Calculated properties

At the r2SCANh level, Cd3ZnS2Te2 in P3m1, trigonal (at 4.5 GPa) shows a theoretical direct band gap of 1.128 eV.
According to GGA-PBEsol, BeCd5Te6 in R3 has a bulk modulus K of 42 GPa.
According to r²SCAN, ScGa3InN5 in Imm2, orthorhombic has a mean atomic volume of 10.5 Å³ per atom.
According to GGA-PBEsol, In2Ga2S5Se in C2, monoclinic (uniaxial strain ε = -4.5% along [100]) has a lowest ω_opt(Γ) (< 0 if imaginary) of 53.27 1/cm.
According to mBEEF, Ti2NbNi in P4/mmm, tetragonal has a theoretical bandgap of 0.00 eV.
According to r²SCAN, Zr2AgAl in P4/mmm, tetragonal (remark: without LO-TO splitting) has an ω_max(Γ) of 302 1/cm.
According to LDA, AlSe in Fm-3m, cubic has an electronic density of states near the Fermi level (within about 0.2 eV) of 0.440 states/eV per atom and an average Fermi velocity of 8.849 10⁵ m/s.
At the r²SCAN level, MgZnSSe in R3m, rhombohedral (under biaxial strain of +3% in the (10-10) plane, other dimensions fixed) shows a lowest ω_opt(Γ) (< 0 if imaginary) of 44.30 1/cm, a relative permittivity εr (electronic contribution, averaged over directions) of 4.934 and a directionally averaged long-wavelength refractive index of 2.221.
According to SCAN, Mg4SnSiO8 in F-43m, cubic has a theoretical bandgap of 3.93 eV.
According to GGA-PBEsol, Cd2SnO4 in Pbam, orthorhombic (shear strain of +1.2% between the [001] and [010] directions) has an E_strain of 0.298 meV per atom and a stress in shear of 0.630 GPa.
According to rVV10, NaSnBr3 in Cmc2_1, orthorhombic (biaxially strained by +1.5% in the (010) plane) (remark: without LO-TO splitting) has an ω_max(Γ) of 176 1/cm.
At the GGA-PBEsol level, HfTi3Si2C6 in P3m1, trigonal shows a mean atomic volume of 12.4 Å³ per atom.
According to HSE, MnP-type PdSi (biaxially strained by -1.2% in the (100) plane) (remark: without LO-TO splitting) has an ω_max(Γ) of 396 1/cm.
At the GGA-PBEsol level, RbLiCdO2 in C2/m, monoclinic shows a bulk modulus K of 51 GPa.
According to PET-MAD-S 1.6 (machine-learned potential), ScW5 in Cmmm, orthorhombic (remark: without LO-TO splitting) has an ω_max(Γ) of 290 1/cm.
At the r²SCAN level, K2PtTe2 in Cmc2_1, orthorhombic shows an E_f of -0.95 eV/atom.